First-principles data

## LiNbO3-type ZnSnO₃, +3% biaxial strain in the (11-20) plane
PET-OMAD-S+D3(BJ) (machine-learned potential) results
energy difference ΔE with respect to the unstrained lattice: 16.35 meV atom⁻¹
average in-plane stress (tensile positive): 7.523 GPa